Calculated properties

r2SCAN + spin-orbit coupling run on CaGaSn (P63/mmc), r2SCAN structure finished: average carrier speed at the Fermi level = 5.66 ×10⁵ m/s